First-principles data

Task: estimate the RPBE on rescaled r²SCAN geometries result for a freestanding 0.46-nm-thick (112)-oriented thin film of Al3Ti [I4/mmm, tetragonal] (D022 structure, 2 atomic layers) (remark: this method missed its lab check on elements' work functions).
Answer: work function Φ 4.09 eV